Computed values

Compound & Space group & Case & Functional & Remark & Result \\
\hline
Fe2AgS3 & P21/c & (001) surface, 10.6 Å film & DFT (r2SCAN) & - & density of states within about 0.2 eV of the Fermi level 0.413 states/eV per atom; spin polarisation near the Fermi level 35.23 %; largest spin moment on one atom 2.810 μB \\
Ti$_2$Al & P6$_3$/mmc, hexagonal & (10-10) surface plane, 11.7 Å slab & DFT (LDA) & - & density of states within about 0.2 eV of the Fermi level 1.537 states/eV per atom \\
Zr$_3$NiCu$_2$Al$_3$ & P-62m, hexagonal & - & BEEF-vdW & - & density of states within about 0.2 eV of the Fermi level 0.547 states/eV per atom \\
YbCuSb2 & - & (100) film, about 13 Å thick & DFT (LDA) & - & density of states within about 0.2 eV of the Fermi level 0.488 states/eV per atom \\
platinum & I4/mmm, tetragonal & (110) surface plane, 11.9 Å slab & DFT (LDA) & - & density of states within about 0.2 eV of the Fermi level 1.199 states/eV per atom \\
Sc4Au2CuGa & R-3m & - & DFT-PBEsol & - & density of states within about 0.2 eV of the Fermi level 0.750 states/eV per atom; shear modulus (Hill average) 40.14 GPa; Young's modulus (Hill average) 106.8 GPa; elastic constant C11 169.5 GPa; elastic constant C12 80.86 GPa; elastic constant C13 66.30 GPa \\
TaAuAl & P4/nmm, tetragonal & (001) surface plane, 8.7 Å slab & hybrid DFT (HSE06) & - & density of states within about 0.2 eV of the Fermi level 0.362 states/eV per atom \\
Ba$_4$Rh$_2$AuZn & P-6m2, hexagonal & - & HISS & - & density of states within about 0.2 eV of the Fermi level 0.614 states/eV per atom \\
Ta$_3$NbC & C2/m, monoclinic & (110) surface plane, 9.4 Å slab & hybrid DFT (HSE06) & - & density of states within about 0.2 eV of the Fermi level 0.647 states/eV per atom \\
CaRuSn & - & (100) film, ~9 Å thick, indexed on the ordered crystal's axes & HISS & - & density of states within about 0.2 eV of the Fermi level 0.289 states/eV per atom \\
Ba$_2$NiZn & R3m, rhombohedral & (11-20) surface plane, 8.7 Å slab & hybrid DFT (HSE06) & - & density of states within about 0.2 eV of the Fermi level 0.531 states/eV per atom \\
Sr$_2$MgIn$_2$ & P4/mbm, tetragonal & (100) surface plane, 11.9 Å slab & hybrid DFT (HSE06) & - & density of states within about 0.2 eV of the Fermi level 0.520 states/eV per atom \\
TaNbC$_2$ & I4$_1$/amd, tetragonal & - & optB88-vdW & - & density of states within about 0.2 eV of the Fermi level 0.348 states/eV per atom \\
TaPd & P4/mmm, tetragonal & (110) surface plane, 9.8 Å slab & r2SCAN-L & - & density of states within about 0.2 eV of the Fermi level 0.980 states/eV per atom \\
YIr2P2 & P4/nmm & - & hybrid DFT (HSE06) & - & density of states within about 0.2 eV of the Fermi level 0.265 states/eV per atom \\
Ta$_2$W$_2$C$_3$Si & C2/m, monoclinic & (010) surface plane, 4.6 Å slab & DFT-PBEsol & - & density of states within about 0.2 eV of the Fermi level 0.550 states/eV per atom \\
CrRu$_3$ & P6$_3$/mmc, hexagonal & (0001) surface plane, 4.2 Å slab & DFT (r2SCAN) & - & density of states within about 0.2 eV of the Fermi level 1.123 states/eV per atom \\
Ru4RhAl5 & P4/mmm & - & r2SCAN+SOC & - & density of states within about 0.2 eV of the Fermi level 0.631 states/eV per atom \\
Ni$_2$CuAl$_4$ & R-3m, rhombohedral & (11-20) surface plane, 10.1 Å slab & hybrid DFT (HSE06) & - & density of states within about 0.2 eV of the Fermi level 0.283 states/eV per atom \\
CoNi$_2$Ga$_6$ & P-3m1, trigonal & (10-10) surface plane, 13.8 Å slab & GAM & - & density of states within about 0.2 eV of the Fermi level 0.549 states/eV per atom \\
La2CoPtGe4 & Amm2 & (110) surface, 4.6 Å film & hybrid DFT (HSE06) & - & density of states within about 0.2 eV of the Fermi level 0.441 states/eV per atom \\
Pd5Zn6 & C2/m & (110) surface, 10.5 Å film & r2SCAN+D3(BJ) & - & density of states within about 0.2 eV of the Fermi level 0.312 states/eV per atom \\
Co$_2$NiB & I-4, tetragonal & (100) surface plane, 8.4 Å slab & DFT-PBEsol & - & density of states within about 0.2 eV of the Fermi level 1.108 states/eV per atom; spin polarisation near the Fermi level -55.23 %; largest spin moment on one atom 1.586 μB \\
Rh$_2$Ge & Pnma, orthorhombic & (100) surface plane, 8.1 Å slab & DFT (r2SCAN) & - & density of states within about 0.2 eV of the Fermi level 0.755 states/eV per atom \\
YAu & - & (100) film, approximately 11 Å thick, with Ag on the outermost Au sites & DFT (LDA) & - & density of states within about 0.2 eV of the Fermi level 0.683 states/eV per atom \\
Mg6InGa5 & C2/m & (010) surface, 12.9 Å film & DFT (r2SCAN) & doubtful & density of states within about 0.2 eV of the Fermi level 0.355 states/eV per atom \\
MgAg8In2 & C2/m & (100) surface, 21.5 Å film & DFT (r2SCAN) & - & density of states within about 0.2 eV of the Fermi level 0.286 states/eV per atom \\
La$_2$YNi & P4mm, tetragonal & - & DFT-PBEsol & - & density of states within about 0.2 eV of the Fermi level 1.233 states/eV per atom; mean Fermi velocity 3.011 10⁵ m/s; shear modulus (Hill average) 17.65 GPa; Young's modulus (Hill average) 46.01 GPa; elastic constant C11 84.92 GPa; elastic constant C12 27.87 GPa \\
Ag8Ge & I4/mmm & (100) surface, 8.6 Å film & r2SCAN+SOC & - & density of states within about 0.2 eV of the Fermi level 0.274 states/eV per atom \\
AuAg$_3$In & R3m, rhombohedral & (11-20) surface plane, 8.9 Å slab & DFT (r2SCAN) & - & density of states within about 0.2 eV of the Fermi level 0.370 states/eV per atom \\
Hf4GeC2Bi & P-6m2 & - & HISS & - & density of states within about 0.2 eV of the Fermi level 0.337 states/eV per atom \\
Au$_4$Cu & I4/mmm, tetragonal & - & DFT-PBEsol & - & density of states within about 0.2 eV of the Fermi level 0.273 states/eV per atom; shear modulus (Hill average) 28.18 GPa; Young's modulus (Hill average) 80.21 GPa; Poisson's ratio (Hill average) 0.423; longitudinal speed of sound in a polycrystal 3.447 km/s; transverse speed of sound in a polycrystal 1.258 km/s \\